Q: What does r2SCAN+rVV10 give for monoclinic Na2NpSe4Sn in P2/m, no. 10?
A: The electron density of states mass is 10 m_e, the effective density of conduction states at 300 K is 8.4e+20 per cm³, the distance to the next conduction band of its spin is 0.00 eV, the hole mass is 0.88 m_e, the hole density of states mass is 2.5 m_e and the effective density of valence states at 300 K is 9.6e+19 per cm³.